Calculated properties

CuHg2GaSe4 (I-42m) was studied in rSCAN, where its V/N equals 26 Å³ per atom.
Within BLYP, SrAg2Se2 (P-3m1) is found to have a V/N of 27 Å³ per atom.